Calculated properties

Task: estimate the r²SCAN-D4/SMD//B3LYP-D4 result for the wet chemical oxidation of the Si-Si bond of SiH<sub>2</sub>(OH)-SiH(SiH<sub>3</sub>)<sub>2</sub> (Si cluster model) with aqueous H<sub>2</sub>O<sub>2</sub> (3 further explicit waters, etchant at 1 mol/L, multistep oxidation) (remark: this method missed its lab check).
Answer: Gibbs energy barrier at 25 °C (largest rise from the reactants or any minimum reached first) 56.7 kJ/mol and log10 of the Eyring rate per bond in s⁻¹ (25 °C, 1 mol/L of etchant) 2.9

Q: What does r²SCAN+rVV10//rev-vdW-DF2 give for the reaction CH2C(C)CCHCHC(C)CCHO* → CCHCHC(C)CCHO* + CH2CC* on Ru(0001) (remark: not checked against measurements)?
A: The reaction energy (each species adsorbed separately) is -0.29 eV.

Task: estimate the PBEsol ΔSCF on r²SCAN+rVV10 geometries result for a surface Hf atom (bonded to 6 O, and to O of the adsorbate; 1.5 Å below the adsorbate-free surface's top heavy atom; one of 2 alike) beside the adsorbed product of the step O-H* + Hf(OtBu)4 → O-Hf(OtBu)3* + tBuOH on hydroxylated monoclinic HfO<sub>2</sub>(-111) surface (2.3 terminal OH/nm², 2.3 bridging OH/nm²) (coverage 0.76 per nm²) (remark: its lab check passed, but had no case like this; its calibration, in a metal, may not carry over; the product may have lower forms; less sure for a transition metal in a compound).
Answer: core-level Hf 4f7/2 binding energy (from the vacuum level of the adsorbate-free surface, calibrated to one measured line) 21.16 eV

Q: What does DD-PBE0 on HSE06 geometries give for the Vac<sub>Si</sub>–In<sub>Si</sub> complex in Si (charge -1, spin 1, about D3d symmetry, nucleus: In with 6 Si at 2.83 to 2.85 Å, part of the defect, 2.83 Å from the atom with the most spin) (remark: the isotropic part lacks core polarization)?
A: The isotropic ¹¹⁵In hyperfine coupling a is -255 MHz and the axial ¹¹⁵In hyperfine coupling b (A∥ = a + 2b) is 2.34 MHz.

Q: What does r²SCAN on r²SCAN+rVV10 geometries give for the reaction Si-O + H2O → Si-OH + H-O of one molecule with one Si-O bond in glassy Si<sub>2</sub>N<sub>2</sub>O (at one 1.64 Å bond picked as typical, with the attacked Si bonded to 1 O and 3 N, and the leaving O to 2 Si at an angle of 114° to the bond) (remark: barely checked against measurements; a learned potential made the glass; other bonds change too; probably about 0.2 eV too low, to judge by coupled cluster on molecules; includes the molecule's move from another atom, where it may react more easily; the attacked bond doesn't fully break)?
A: The activation barrier (from the molecule's lowest state beside the bond) is 2.13 eV.

Task: estimate the r²SCAN+rVV10 result for a polar o-phase (Pca21) Hf<sub>0.5</sub>Zr<sub>0.5</sub>O<sub>2</sub> (111) film with 5 layers of metal ions and vacuum on both sides (polar axis c, Hf and Zr in alternate planes, with 4 HF taken up on each face per 45 Å² cell) (remark: not checked against measurements; some molecules are loosely bound and turn easily; sensitive to the arrangement of H; the k-mesh can miss a band edge).
Answer: electron affinity (from the bulk band edge, polarization's positive face) 1.11 eV and electron affinity (from the bulk band edge, polarization's negative face) 4.35 eV

Task: estimate the HSE06 result for C on O's site in MgO (space group Fm-3m) (charge +1, spin 3/2, about Oh symmetry).
Answer: net spin on all the C atoms 2.21 electrons, net spin on all the Mg atoms 0.28 electrons and net spin on all the O atoms 0.51 electrons

Q: What does optB88-vdW//rev-vdW-DF2 give for the reaction Ir(cod)(Cp)* + O* → Ir(cyclo[CCHCHCHCH])(cod)* + OH* on Ir(211) (cod: 1,5-cyclooctadiene) (remark: this method puts whole depositions too far uphill)?
A: The reaction energy (each species adsorbed separately) is -2.74 eV.

Task: estimate the r²SCAN+rVV10 result for an inhibitor layer of (dimethylamino)trimethylsilane (bound by SiMe3(NMe2) + H* → SiC3H9* + C2H7N) on hydroxylated monoclinic ZrO<sub>2</sub>(-111) facet bearing 4.5 bridging OH groups per square nanometer (1.33 nm² cell, 0.8 molecules per nm²).
Answer: fraction of the surface covered by the molecules' van der Waals spheres 0.25, diameter of the widest opening 7.5 Å and mean height of the molecules' top atoms above the surface 3.6 Å

Q: What does rev-vdW-DF2//r²SCAN+rVV10 give for MoOF4 adsorbed on OH-covered Cu<sub>2</sub>O(100) (5.6 bridging OH per nm²), a model for native Cu oxide (1.43 nm² cell) (remark: not checked against measurements; an electron probably moves on adsorption)?
A: The molecular adsorption energy (negative if bound) is -1.31 eV.

Q: What does harmonic transition-state theory on RPBE//rev-vdW-DF2 give for CH<sub>3</sub>C(CH<sub>3</sub>)N(ads) → CH<sub>3</sub>C(CH<sub>2</sub>)N(ads) + H(ads) on Al-terminated θ-phase CuAl<sub>2</sub>(001)?
A: The log10 of the forward rate constant in s⁻¹ (200 °C) is 5.1, the log10 of the forward rate constant in s⁻¹ (300 °C) is 6.5, the log10 of the forward rate constant in s⁻¹ (400 °C) is 7.6 and the log10 of the backward rate constant in s⁻¹ (300 °C, per site at unit coverages) is 6.9.

Q: What does PBEsol on HSE06 geometries give for a regular Si-Si bond with added 2 F (charge 0; 1.1 Å into the Si from the interface; nearest its centre are Si at 1.3 Å, O at 1.5 Å and F at 1.5 Å) in a stack of structural model 2 of SiO<sub>2</sub> on (001)-oriented Si (remark: atoms' shifts narrowly missed their lab check; one small model of the interface)?
A: The initial-state Si 2p binding-energy shift caused by the defect (one atom 5.9 Å from the defect's centre) is -0.01 eV and the initial-state Si 2p binding-energy shift caused by the defect (one atom 6.0 Å from the defect's centre) is -0.04 eV.

Q: What does r²SCAN+rVV10 give for lanthanum-doped wurtzite Al<sub>0.67</sub>Sc<sub>0.33</sub>N (16.7% of cation sites) ((0001) film at +3% biaxial strain, one quasi-random Al24Sc16La8N48 cell, single domain)?
A: The clamped-ion piezoelectric constant e33 is -0.43 C/m², the internal-strain part of the piezoelectric constant e33 is 3.07 C/m² and the clamped-ion elastic constant C33 is 308 GPa.

Task: estimate the rev-vdW-DF2 result for the band of the C-H stretch of CH2 bonded to C and N (the highest in wavenumber of 3 such; 2 modes per cell) at the reacting site after the step Hf(NEtMe)4 → Hf(NEtMe)3* + NEtMe* on bare beta-Si<sub>3</sub>N<sub>4</sub> (0001) (1.5 nm² cell) (remark: such values missed their lab check in r2SCAN+rVV10; the product may have lower forms).
Answer: harmonic wavenumber (intensity-weighted mean) 3010 cm-1

Task: estimate the RPBE ΔSCF on r²SCAN+rVV10 geometries result for an Al atom (bonded to O and 2 C, and to O of the surface) of intact adsorbed AlMe2(OiPr) on p(2×1)-O/Mo(110) (0.5 ML, threefold hollow) (coverage 0.89 per nm²) (remark: not checked against measurements; at best metastable, as a reacted form is lower).
Answer: core-level Al 2p3/2 binding-energy shift (relative to Al bonded to O and 2 C in gaseous AlMe2(OiPr), after adding the adsorbate-free surface's work function) -1.20 eV

Task: estimate the HSE06 result for a vacancy of Hf in HfSiO4 (space group I41/amd) (charge -1, spin 1/2, about C1 symmetry, nucleus: O with 1 Si at 1.63 Å and 2 Hf at 2.11 to 2.33 Å, 2.74 Å from the atom with the most spin) (remark: this charge is never the stable one).
Answer: principal ¹⁷O hyperfine value (smallest in size) -0.71 MHz, principal ¹⁷O hyperfine value (middle in size) -0.84 MHz, principal ¹⁷O hyperfine value (largest in size) -18.3 MHz and core-polarization part of the isotropic ¹⁷O hyperfine coupling 4.59 MHz